[DFT (r2SCAN)] Ru (P63/mmc), ordered alloy with Pb on 1 of 16 Ru sites, neutral Ru15Pb cell of symmetry P-6m2, in tension along [0001], other stresses relaxed (remark: run without spin, though a magnetic state lies lower at the highest stress): true tensile stress at 12.5% strain = 28.3 GPa, true tensile stress at 15% strain = 27.7 GPa, true tensile stress at 17.5% strain = 26.5 GPa
[DFT-PBEsol] ZrO2 (Pca21), polar orthorhombic structure, axes b < c < a, in tension along [001], other stresses relaxed: true tensile stress at 1% strain = 3.13 GPa, true tensile stress at 2.5% strain = 7.84 GPa, true tensile stress at 5% strain = 15.3 GPa, true tensile stress at 6.2% strain = 18.4 GPa, true tensile stress at 7.5% strain = 20.8 GPa, true tensile stress at 8.3% strain = 21.4 GPa
[DFT (r2SCAN)] NbN (Fm-3m, no. 225), pulled along [100] under a steady isostatic pressure of 8 GPa, otherwise free to deform, stress and strain zeroed after pressurization (remark: in r2SCAN the structure is unstable, or nearly so, even before it's strained): true tensile stress at 15% strain = 35.8 GPa, true tensile stress at 17.5% strain = 34.9 GPa
[DFT (r2SCAN)] Mo (Im-3m, no. 229), ordered alloy with Al on 1 of 16 Mo sites, charge-neutral Mo15Al cell with Pm-3m symmetry, uniaxial tensile loading along [100], all other stress components relaxed to zero: true tensile stress at 13.6% strain = 27.2 GPa, true tensile stress at 15% strain = 26.9 GPa, true tensile stress at 17.5% strain = 24.8 GPa
[RPBE] CuPd (Pm-3m, no. 221), under [111] uniaxial tensile stress (remark: past the first instability in r2SCAN): true tensile stress at 25% strain = 13.9 GPa
[DFT-PBEsol] Co (P63/mmc), in tension along [10-10], other stresses relaxed (remark: past the first instability in PBEsol): true tensile stress at 27.5% strain = 31.0 GPa, true tensile stress at 30% strain = 29.7 GPa
[r2SCAN+rVV10] WS2 (P63/mmc, no. 194), 2H, tensile loading ∥ [2-1-10], uniaxial stress state: true tensile stress at 1% strain = 2.32 GPa, true tensile stress at 2.5% strain = 5.48 GPa, true tensile stress at 5% strain = 9.93 GPa, true tensile stress at 7.5% strain = 13.6 GPa, true tensile stress at 10% strain = 16.4 GPa, true tensile stress at 12.5% strain = 18.6 GPa
[RPBE] BeSe (F-43m, no. 216), under [110] uniaxial tensile stress: true tensile stress at 1% strain = 1.27 GPa, true tensile stress at 2.5% strain = 3.02 GPa, true tensile stress at 5% strain = 5.61 GPa, true tensile stress at 7.5% strain = 7.79 GPa, true tensile stress at 10% strain = 9.61 GPa, true tensile stress at 12.5% strain = 11.1 GPa
[r2SCAN+rVV10] Sb2Te3 (R-3m, no. 166), tetradymite structure, tensile strain along [10-10], remaining stress components zero: true tensile stress at 1% strain = 0.58 GPa, true tensile stress at 2.5% strain = 1.39 GPa, true tensile stress at 5% strain = 2.65 GPa
[DFT (r2SCAN)] PtAl2 (Fm-3m, no. 225), C1 (fluorite) structure, hydrostatic pressure held at 8 GPa, pulled along [111] with the remaining stresses relaxed to that hydrostatic state, stress and strain zeroed after pressurization (remark: past the first instability in r2SCAN): true tensile stress at 37.5% strain = 21.5 GPa
[DFT (r2SCAN)] HfB2 (P6/mmm, no. 191), AlB2-type phase, stretched in the [10-10] direction under uniaxial stress conditions: true tensile stress at 1% strain = 5.70 GPa, true tensile stress at 2.5% strain = 13.6 GPa, true tensile stress at 5% strain = 24.6 GPa, true tensile stress at 7.5% strain = 31.7 GPa, true tensile stress at 10% strain = 35.2 GPa, true tensile stress at 11.3% strain = 35.4 GPa
[DFT (r2SCAN)] ZnS (F-43m, no. 216), under [100] uniaxial tensile stress (remark: past the first instability in r2SCAN): true tensile stress at 32.5% strain = 25.7 GPa, true tensile stress at 35% strain = 27.3 GPa, true tensile stress at 37.5% strain = 28.7 GPa, true tensile stress at 40% strain = 29.8 GPa, true tensile stress at 42.5% strain = 30.7 GPa, true tensile stress at 45% strain = 31.4 GPa
[DFT-PBEsol] Ag (Fm-3m, no. 225), under [100] uniaxial tensile stress: true tensile stress at 1% strain = 0.55 GPa, true tensile stress at 2.5% strain = 1.47 GPa, true tensile stress at 5% strain = 3.17 GPa, true tensile stress at 7.5% strain = 4.95 GPa, true tensile stress at 10% strain = 6.76 GPa
[DFT (r2SCAN)] RuAl (Pm-3m, no. 221), under [210] uniaxial tensile stress: true tensile stress at 15% strain = 28.5 GPa
[DFT (r2SCAN)] GaN (P63mc, no. 186), ordered alloy with Mg on 1 of 8 Ga sites, hexagonal wurtzite, P3m1-symmetric Ga7MgN8 cell with no net charge, stretched along [0001], free of lateral and shear stress (remark: run without spin, though a magnetic state lies lower at the highest stress): true tensile stress at 1% strain = 2.81 GPa, true tensile stress at 2.5% strain = 7.17 GPa, true tensile stress at 5% strain = 14.6 GPa, true tensile stress at 7.5% strain = 21.7 GPa, true tensile stress at 10% strain = 27.7 GPa, true tensile stress at 12.5% strain = 31.9 GPa
[DFT-PBEsol] GaAs (F-43m, no. 216), ordered alloy with Sb on 1 of 8 As sites, charge-neutral Ga8As7Sb cell with F-43m symmetry, under [111] uniaxial tensile stress, remaining stresses zero: true tensile stress at 1% strain = 1.21 GPa, true tensile stress at 2.5% strain = 2.97 GPa, true tensile stress at 5% strain = 5.72 GPa, true tensile stress at 7.5% strain = 8.07 GPa, true tensile stress at 10% strain = 9.97 GPa, true tensile stress at 12.5% strain = 11.3 GPa
[RPBE] VSi2 (P6222), C40 structure, in tension along [10-10], other stresses relaxed: true tensile stress at 15% strain = 23.5 GPa, true tensile stress at 17.5% strain = 23.3 GPa, true tensile stress at 20% strain = 21.8 GPa
[RPBE] Sn (I41/amd), white-tin-type structure, in tension along [110], other stresses relaxed: true tensile stress at 11.2% strain = 3.11 GPa, true tensile stress at 12.5% strain = 2.93 GPa
[optB88-vdW] WSe2 (P63/mmc, no. 194), 2H, tensile loading ∥ [0001], uniaxial stress state: true tensile stress at 5% strain = 1.26 GPa, true tensile stress at 7.5% strain = 1.49 GPa, true tensile stress at 8.8% strain = 1.55 GPa, true tensile stress at 10% strain = 1.59 GPa
[DFT-PBEsol] InP (F-43m, no. 216), ordered alloy with Sb on 1 of 8 P sites, charge-neutral In8P7Sb cell with F-43m symmetry, under [111] uniaxial tensile stress, remaining stresses zero: true tensile stress at 20% strain = 7.98 GPa
[DFT (r2SCAN)] SiC (P63mc), wurtzite structure, in tension along [2-1-10], other stresses relaxed: true tensile stress at 1% strain = 4.98 GPa, true tensile stress at 2.5% strain = 12.0 GPa, true tensile stress at 5% strain = 22.5 GPa, true tensile stress at 7.5% strain = 31.6 GPa, true tensile stress at 10% strain = 39.3 GPa, true tensile stress at 12.5% strain = 45.7 GPa
[RPBE] Al3Sc (Pm-3m, no. 221), L12 phase, uniaxially strained perpendicular to the (100) planes, in-plane lattice constrained (remark: past the first instability in r2SCAN): true tensile stress at 33% strain = 16.2 GPa, true tensile stress at 36% strain = 15.8 GPa
[DFT-PBEsol] CuI (F-43m, no. 216), under [100] uniaxial tensile stress: true tensile stress at 1% strain = 0.27 GPa, true tensile stress at 2.5% strain = 0.73 GPa, true tensile stress at 5% strain = 1.49 GPa, true tensile stress at 7.5% strain = 2.32 GPa, true tensile stress at 10% strain = 3.19 GPa, true tensile stress at 12.5% strain = 4.11 GPa
[DFT-PBEsol] W (Im-3m, no. 229), ordered alloy with P on 1 of 16 W sites, charge-neutral W15P cell with Pm-3m symmetry, uniaxial tensile loading along [100], all other stress components relaxed to zero: true tensile stress at 1% strain = 3.34 GPa, true tensile stress at 2.5% strain = 7.94 GPa, true tensile stress at 5% strain = 14.3 GPa, true tensile stress at 7.5% strain = 19.3 GPa, true tensile stress at 10% strain = 22.6 GPa, true tensile stress at 12.5% strain = 24.0 GPa